GGA-PBE predicts that Ti2CO6 in C222 has a V/N of 15.4 Å³/atom.